Computed values

1. GaAl3As2SbP in Pm: PBEsol polycrystalline shear modulus in the Voigt-Reuss-Hill approximation 38.40 GPa, Young's modulus E in the Hill approximation 97.16 GPa, highest Γ-point phonon frequency of the simulation cell 405.9 cm^-1, excess enthalpy over a mechanical mixture of Pm GaAl$_3$As$_2$Sb$_2$ and Pm GaAl$_3$As$_2$P$_2$ 25.57 meV atom⁻¹, Poisson's ratio ν$_H$ in the Hill approximation 0.265, calculated Vickers hardness (empirical relation) 5.798 GPa